Calculated properties

| Compound | Symmetry | Method | Result |
|---|---|---|---|
| Y₆Mg₂₃Pt | Fm3̄m | r²SCAN | mean Bader basin volume (Y) 21.0 Å³; mean Bader basin volume (Mg) 24.7 Å³; mean Bader basin volume (Pt) 39.5 Å³ |
| SrIrSn₂Ge | I4mm | r²SCAN | mean Bader basin volume (Sr) 19.5 Å³; mean Bader basin volume (Ir) 27.5 Å³; mean Bader basin volume (Sn) 24.3 Å³; mean Bader basin volume (Ge) 23.9 Å³ |
| Dy6FeTe2 | P-62m | r²SCAN+rVV10 | mean Bader basin volume (Dy) 22.1 Å³; mean Bader basin volume (Fe) 29.3 Å³; mean Bader basin volume (Te) 36.9 Å³ |
| Ta3IrN | Cmcm | r²SCAN | mean Bader basin volume (Ta) 13.6 Å³; mean Bader basin volume (Ir) 22.0 Å³; mean Bader basin volume (N) 9.8 Å³ |
| CuAl2AsSe2 | I-4m2 | r²SCAN | mean Bader basin volume (Cu) 15.2 Å³; mean Bader basin volume (Al) 6.9 Å³; mean Bader basin volume (As) 37.8 Å³; mean Bader basin volume (Se) 32.7 Å³ |
| YCuIn4 | Cmcm | r²SCAN | mean Bader basin volume (Y) 18.4 Å³; mean Bader basin volume (Cu) 16.8 Å³; mean Bader basin volume (In) 25.0 Å³ |
| CaMg₁₄NiO₁₆ | Pmmm | r²SCAN+U | mean Bader basin volume (Ca) 9.6 Å³; mean Bader basin volume (Mg) 4.5 Å³; mean Bader basin volume (Ni) 8.7 Å³; mean Bader basin volume (O) 14.1 Å³ |
| La₂PdAl₄Ge₂ | I4/mmm | r²SCAN | mean Bader basin volume (La) 24.3 Å³; mean Bader basin volume (Pd) 35.2 Å³; mean Bader basin volume (Al) 10.9 Å³; mean Bader basin volume (Ge) 30.9 Å³ |
| NiPd₅Pt₂ | I4/mmm | r²SCAN | mean Bader basin volume (Ni) 11.2 Å³; mean Bader basin volume (Pd) 14.6 Å³; mean Bader basin volume (Pt) 16.3 Å³ |
| La₂AuGa₃ | Pmm2 | r²SCAN | mean Bader basin volume (La) 23.6 Å³; mean Bader basin volume (Au) 29.0 Å³; mean Bader basin volume (Ga) 23.0 Å³ |
| RbTl2UCl8 | P2/m | r²SCAN+rVV10 | mean Bader basin volume (Rb) 29.4 Å³; mean Bader basin volume (Tl) 32.9 Å³; mean Bader basin volume (U) 17.4 Å³; mean Bader basin volume (Cl) 32.8 Å³ |
| Sc₂Fe₃Ru | R3̄m | r²SCAN | mean Bader basin volume (Sc) 11.1 Å³; mean Bader basin volume (Fe) 15.6 Å³; mean Bader basin volume (Ru) 21.9 Å³ |
| RbTaSi3O9 | P-6c2 | r²SCAN | mean Bader basin volume (Rb) 26.7 Å³; mean Bader basin volume (Ta) 8.8 Å³; mean Bader basin volume (Si) 2.8 Å³; mean Bader basin volume (O) 16.8 Å³ |
| ZrNb₂W | P4/mmm | r²SCAN | mean Bader basin volume (Zr) 17.4 Å³; mean Bader basin volume (Nb) 18.3 Å³; mean Bader basin volume (W) 20.2 Å³ |
| CaAgAuZn₂ | Imm2 | r²SCAN | mean Bader basin volume (Ca) 14.3 Å³; mean Bader basin volume (Ag) 21.7 Å³; mean Bader basin volume (Au) 28.0 Å³; mean Bader basin volume (Zn) 17.8 Å³ |
| La₃U₂Tc₄ | C2/m | r²SCAN | mean Bader basin volume (La) 25.0 Å³; mean Bader basin volume (U) 24.5 Å³; mean Bader basin volume (Tc) 23.6 Å³ |
| La₃ReO₆Cl₃ | P6₃/m | r²SCAN | mean Bader basin volume (La) 17.9 Å³; mean Bader basin volume (Re) 9.9 Å³; mean Bader basin volume (O) 11.9 Å³; mean Bader basin volume (Cl) 25.0 Å³ |
| Cs₇TaAs₄ | Pmn2₁ | r²SCAN+rVV10 | mean Bader basin volume (Cs) 39.5 Å³; mean Bader basin volume (Ta) 18.5 Å³; mean Bader basin volume (As) 45.3 Å³ |
| In₄Br₇ | C2/c | r²SCAN+rVV10 | mean Bader basin volume (In) 26.9 Å³; mean Bader basin volume (Br) 37.9 Å³ |
| ZrRh2 | P63/mmc | r²SCAN | mean Bader basin volume (Zr) 12.2 Å³; mean Bader basin volume (Rh) 18.0 Å³ |
| PdAu₆In | P6̄m2 | r²SCAN | mean Bader basin volume (Pd) 15.8 Å³; mean Bader basin volume (Au) 18.3 Å³; mean Bader basin volume (In) 14.7 Å³ |
| MoRhP₂ | P6₃/mmc | r²SCAN | mean Bader basin volume (Mo) 13.8 Å³; mean Bader basin volume (Rh) 14.3 Å³; mean Bader basin volume (P) 14.9 Å³ |
| Pd₃Zn₂Al | P3̄m1 | r²SCAN | mean Bader basin volume (Pd) 18.3 Å³; mean Bader basin volume (Zn) 11.2 Å³; mean Bader basin volume (Al) 6.7 Å³ |
| Bi₃NbO₇ | P1̄ | r²SCAN | mean Bader basin volume (Bi) 19.0 Å³; mean Bader basin volume (Nb) 9.0 Å³; mean Bader basin volume (O) 14.0 Å³ |
| C₁₃H₁₉NO | Cc | r²SCAN+rVV10 | mean Bader basin volume (C) 8.4 Å³; mean Bader basin volume (H) 6.5 Å³; mean Bader basin volume (O) 14.8 Å³; mean Bader basin volume (N) 21.9 Å³ |
| ZrSeS | P2₁/m | r²SCAN+rVV10 | mean Bader basin volume (Zr) 12.8 Å³; mean Bader basin volume (Se) 31.5 Å³; mean Bader basin volume (S) 28.9 Å³ |
| LaFeGa₃ | Pm3̄m | r²SCAN | mean Bader basin volume (La) 23.6 Å³; mean Bader basin volume (Fe) 14.0 Å³; mean Bader basin volume (Ga) 20.3 Å³ |
| LiTl3Mn2Cl9 | P-3m1 | r²SCAN+U | mean Bader basin volume (Li) 3.6 Å³; mean Bader basin volume (Tl) 30.5 Å³; mean Bader basin volume (Mn) 10.1 Å³; mean Bader basin volume (Cl) 27.8 Å³ |
| Ir2Pt | I4/mmm | r²SCAN | mean Bader basin volume (Ir) 14.3 Å³; mean Bader basin volume (Pt) 15.2 Å³ |
| WO₃ (tungsten trioxide) | P2₁/c | r²SCAN | mean Bader basin volume (W) 9.0 Å³; mean Bader basin volume (O) 14.5 Å³ |
| Rh₂RuIrSe₈ | P2/m | r²SCAN | mean Bader basin volume (Rh) 15.9 Å³; mean Bader basin volume (Ru) 15.6 Å³; mean Bader basin volume (Ir) 17.8 Å³; mean Bader basin volume (Se) 20.6 Å³ |
| CaSnSb | Cmcm | r²SCAN+rVV10 | mean Bader basin volume (Ca) 14.4 Å³; mean Bader basin volume (Sn) 31.5 Å³; mean Bader basin volume (Sb) 36.3 Å³ |